Calculated properties

## orthorhombic Hf2PdSi2 (Immm), (100) facet, 3.8 Å film
r2SCAN meta-GGA results
surface energy: 2.22 J/m²